First-principles data

When Nb5As4 [I4/m] is calculated with r2SCAN, the permittivity at 633 nm (ε1) is 2.8 and the permittivity at 633 nm (ε2) is 19.
When Ba5Al2Se8 [Cmce] is calculated with r2SCAN + SOC, the valence spin splitting is 0.00 meV, the valence spin splitting coefficient α is 0.00 eV Å, the conduction spin splitting is 0.00 meV and the conduction spin splitting coefficient α is 0.00 eV Å.
When Nb5Ti5P6 [Amm2] is calculated with r2SCAN, the volume is 14.7 Å³/atom.
When Mn4(C2O4)(PO4)2·2H2O [P21/c] is calculated with r2SCAN+U+rVV10, the distance to the next valence band of its spin is 0.00 eV.